Crystal & Space group & Theory & Result \\
\hline
monoclinic Sc$_{2}$PdSn & P2$_{1}$/m, monoclinic & r²SCAN & formation energy -0.81 eV/atom \\
cubic NbAl$_{12}$ & Im-3, cubic & r²SCAN & formation energy -0.06 eV/atom \\
monoclinic Ni$_{3}$RuSi$_{4}$ & Pm, monoclinic & r²SCAN & reflectance (450 nm) 44 %; reflectance (550 nm) 48 %; reflectance (633 nm) 49 %; reflectance (650 nm) 49 % \\
tetragonal La$_{2}$AuAl$_{7}$ & P-4m2, tetragonal & r²SCAN & colour CIELAB (L*) 83; colour CIELAB (a*) 0.00; colour CIELAB (b*) 4; colour CIELAB (C*) 4 \\
triclinic AmCl$_{5}$ & P-1, triclinic & r²SCAN+rVV10 & mean Bader basin volume (Am) 19.7 Å³; mean Bader basin volume (Cl) 28.1 Å³ \\
tetragonal MgIrTaO$_{6}$ & P4$_{2}$nm, tetragonal & r²SCAN & quadrupole coupling size (Ta) 1154 MHz; highest NQR line (Ta) 242 MHz \\
orthorhombic PtI$_{2}$Cl$_{2}$ & Cmmm, orthorhombic & HSE06 & theoretical band gap 1.22 eV \\
cubic Ba$_{4}$SrSn$_{3}$O$_{12}$ & Im-3m, cubic & r²SCAN & bulk modulus 116 GPa \\
monoclinic Cs$_{2}$Cu$_{2}$MgBr$_{6}$ & C2/m, monoclinic & r²SCAN+rVV10 shifted to the HSE06 gap & onset of direct absorption at 1 per μm 2.87 eV; theoretical onset above band gap 0.09 eV; onset of direct absorption at 10 per μm 4.68 eV; direct absorption at 589 nm 0.00 per μm; efficiency of an ideal solar cell 0.5 μm thick by direct absorption 5.7 % \\
ilmenite-type zinc metasilicate & R-3, rhombohedral & r²SCAN shifted to the HSE06 gap & onset of direct absorption at 1 per μm 6.18 eV; theoretical onset above band gap 0.22 eV; onset of direct absorption at 10 per μm 7.09 eV; direct absorption at 589 nm 0.00 per μm; efficiency of an ideal solar cell 0.5 μm thick by direct absorption 0.0 % \\
orthorhombic Gd$_{2}$Co$_{2}$Hg & Cmmm, orthorhombic & r²SCAN & sizes of spin moments (with spin-orbit coupling, Gd) 7.23 μB; sizes of spin moments (with spin-orbit coupling, Co) 1.56 μB; net spin moment (with spin-orbit coupling) 12.63 μB per formula unit \\
trigonal NaCaPuBr$_{6}$ & P-31c, trigonal & r²SCAN+rVV10 & formation energy -2.01 eV/atom \\
tetragonal ZnFeI$_{4}$ & I-4, tetragonal & r²SCAN+U+rVV10 & electron mass (in the ab plane) 24 m_e; electron mass (along c) 23 m_e \\
cubic MgZrNiCu & F-43m, cubic & r²SCAN & interband ε2 (3 eV) 13; interband ε2 (5 eV) 6.5 \\
monoclinic HfPt$_{3}$Al & C2/m, monoclinic & r²SCAN & mean Bader basin volume (Hf) 11.5 Å³; mean Bader basin volume (Pt) 21.4 Å³; mean Bader basin volume (Al) 6.3 Å³ \\
tetragonal YRu$_{2}$Zn$_{2}$C & P4/mmm, tetragonal & r²SCAN & interband ε2 (0.5 eV) 25; interband ε2 (0.75 eV) 32; interband ε2 (1 eV) 38; interband ε2 (1.25 eV) 21; interband ε2 (1.5 eV) 17; interband ε2 (2 eV) 18 \\